DFT results

gaseous GaMe2(StBu) (name: (tert-butanethiolato)dimethylgallium) was studied in B2GP-PLYP-D3(BJ)//ωB97X-D3(BJ) (remark: not checked against measurements), where its vertical ionization potential equals 8.60 eV, its adiabatic ionization energy equals 8.06 eV, its adiabatic EA equals 0.14 eV and its E(neutral) − E(anion) at the anion's equilibrium geometry equals 1.19 eV.
Within CCSD(T)//ωB97X-D3(BJ), gaseous ZnMe(NCO) (name: (isocyanato)(methyl)zinc) (remark: not checked against measurements) is found to have a vertical ionization potential of 10.50 eV, an adiabatic ionization energy of 10.29 eV, an adiabatic EA of 0.22 eV and an E(neutral) − E(anion) at the anion's equilibrium geometry of 1.35 eV.
Within CCSD(T)//ωB97X-D3(BJ), gaseous ZrS (name: zirconium monosulfide) (remark: not checked against measurements; a ground state's spin is unsure; not a one-electron transition, so may not be a spectrum's first strong band) is found to have a vertical ionization potential of 6.93 eV.
gaseous TeHCl (name: chlorohydridotellurium) was studied in PBE0-D3(BJ)//ωB97X-D3(BJ) (remark: not checked against measurements), where its vertical ionization potential equals 8.89 eV, its adiabatic ionization energy equals 8.85 eV, its EA (vertical) equals 0.72 eV and its E(neutral) − E(anion) at the anion's equilibrium geometry equals 2.73 eV.
gaseous RuH2(PF3)2 (name: dihydridobis(trifluorophosphine)ruthenium) was studied in B2GP-PLYP-D3(BJ)//ωB97X-D3(BJ) (remark: not checked against measurements), where its vertical ionization potential equals 9.15 eV, its adiabatic ionization energy (AIE) including structural rearrangement of the cation equals 8.40 eV, its EA (vertical) equals 1.08 eV, its adiabatic EA equals 2.10 eV and its E(neutral) − E(anion) at the anion's equilibrium geometry equals 4.49 eV.
Within ωB97M-V//ωB97X-D3(BJ), gaseous Mo(NtBu)Cl2 (name: (tert-butylimido)dichloromolybdenum) (remark: not checked against measurements) is found to have a vertical ionization potential of 8.30 eV, an adiabatic ionization energy of 7.97 eV and an EA (vertical) of 1.49 eV.
gaseous Si(OMe)2(OEt) (name: ethoxodimethoxosilicon) was studied in B2GP-PLYP-D3(BJ)//ωB97X-D3(BJ) (remark: not checked against measurements), where its vertical ionization potential equals 7.50 eV, its adiabatic ionization energy equals 5.88 eV, its EA (vertical) equals 0.42 eV, its adiabatic EA equals 1.31 eV and its E(neutral) − E(anion) at the anion's equilibrium geometry equals 2.23 eV.
gaseous GaMe(Me-amd) (name: (N,N'-dimethylacetamidinato)(methyl)gallium) was studied in ωB97M-V//ωB97X-D3(BJ) (remark: not checked against measurements), where its vertical ionization potential equals 6.33 eV, its adiabatic ionization energy equals 5.09 eV, its EA (vertical) equals 0.21 eV, its adiabatic EA equals 0.84 eV and its E(neutral) − E(anion) at the anion's equilibrium geometry equals 1.29 eV.
Within r²SCAN-D4//ωB97X-D3(BJ), gaseous Si(CF3)F (name: fluoro(trifluoromethyl)silicon) (remark: not checked against measurements) is found to have a vertical ionization potential of 9.91 eV, an adiabatic ionization energy of 9.42 eV, an EA (vertical) of 1.39 eV and an E(neutral) − E(anion) at the anion's equilibrium geometry of 1.74 eV.
gaseous MgBr(OH) (name: bromo(hydroxo)magnesium) was studied in r²SCAN-D4//ωB97X-D3(BJ) (remark: not checked against measurements), where its vertical ionization potential equals 9.96 eV, its adiabatic ionization energy equals 10.05 eV, its EA (vertical) equals 0.32 eV, its adiabatic EA equals 0.84 eV and its E(neutral) − E(anion) at the anion's equilibrium geometry equals 1.67 eV.
gaseous NEt3 (name: triethylamine) was studied in PBE0-D3(BJ)//ωB97X-D3(BJ), where its vertical ionization potential equals 7.79 eV and its adiabatic ionization energy equals 7.16 eV.
gaseous RhMe(CO)4 (name: tetracarbonyl(methyl)rhodium) was studied in r²SCAN-D4//ωB97X-D3(BJ) (remark: not checked against measurements), where its vertical ionization potential equals 8.85 eV and its adiabatic ionization energy equals 8.02 eV.
gaseous GeFI3 (name: fluorotriiodogermane) was studied in B2GP-PLYP-D3(BJ)//ωB97X-D3(BJ), where its vertical ionization potential equals 9.73 eV.
gaseous Zr(CF3)(OMe)3 (name: trimethoxo(trifluoromethyl)zirconium) was studied in r²SCAN-D4//ωB97X-D3(BJ) (remark: not checked against measurements), where its vertical ionization potential equals 9.03 eV, its adiabatic ionization energy (AIE) including structural rearrangement of the cation equals 8.47 eV, its adiabatic EA equals 0.36 eV and its E(neutral) − E(anion) at the anion's equilibrium geometry equals 1.33 eV.
gaseous InMe(NH2) (name: amido(methyl)indium) was studied in r²SCAN-D4//ωB97X-D3(BJ) (remark: not checked against measurements), where its vertical ionization potential equals 7.38 eV, its adiabatic ionization energy equals 6.31 eV and its EA (vertical) equals 0.95 eV.
Within B2GP-PLYP-D3(BJ)//ωB97X-D3(BJ), gaseous InCl(OH)2 (name: chlorodihydroxoindium) (remark: not checked against measurements) is found to have a vertical ionization potential of 11.48 eV, an adiabatic ionization energy of 10.47 eV, an EA (vertical) of 0.70 eV, an adiabatic EA of 1.71 eV and an E(neutral) − E(anion) at the anion's equilibrium geometry of 2.89 eV.
gaseous HfCp2(OH)2 (name: bis(cyclopentadienyl)dihydroxohafnium) was studied in B2GP-PLYP-D3(BJ)//ωB97X-D3(BJ) (remark: not checked against measurements), where its vertical ionization potential equals 8.27 eV and its adiabatic ionization energy equals 7.75 eV.
Within ωB97M-V//ωB97X-D3(BJ), gaseous HfS (name: hafnium monosulfide) (remark: not checked against measurements) is found to have a vertical ionization potential of 7.76 eV and an adiabatic ionization energy of 7.73 eV.
gaseous InH3(py) (name: trihydrido(pyridine)indium) was studied in ωB97M-V//ωB97X-D3(BJ) (remark: not checked against measurements), where its vertical ionization potential equals 9.30 eV, its first adiabatic ionization energy (cation fragmented but still loosely held together) equals 7.43 eV, its EA (vertical) equals 0.13 eV, its adiabatic EA equals 0.58 eV and its E(neutral) − E(anion) at the anion's equilibrium geometry equals 0.85 eV.
Within ωB97M-V//ωB97X-D3(BJ), gaseous HfCl(OMe)3 (name: chlorotrimethoxohafnium) (remark: not checked against measurements) is found to have a vertical ionization potential of 10.17 eV and an adiabatic ionization energy of 9.58 eV.
gaseous SiCl3(OAc) (name: (acetato)trichlorosilane) was studied in r²SCAN-D4//ωB97X-D3(BJ) (remark: not checked against measurements), where its vertical ionization potential equals 10.28 eV, its adiabatic ionization energy equals 9.81 eV, its adiabatic EA equals 0.68 eV and its E(neutral) − E(anion) at the anion's equilibrium geometry equals 2.75 eV.
Within ωB97M-V//ωB97X-D3(BJ), gaseous TiCl2Br2 (name: dibromodichlorotitanium) is found to have a vertical ionization potential of 10.87 eV.
gaseous Si(iPr)Cl2 (name: dichloro(isopropyl)silicon) was studied in ωB97M-V//ωB97X-D3(BJ) (remark: not checked against measurements), where its vertical ionization potential equals 8.06 eV, its adiabatic ionization energy equals 6.97 eV, its EA (vertical) equals 1.38 eV and its E(neutral) − E(anion) at the anion's equilibrium geometry equals 2.98 eV.
Within PBE0-D3(BJ)//ωB97X-D3(BJ), gaseous Mo(NtBu)H (name: (tert-butylimido)hydridomolybdenum) (remark: not checked against measurements) is found to have a vertical ionization potential of 7.47 eV, an adiabatic ionization energy of 6.47 eV and an EA (vertical) of 0.59 eV.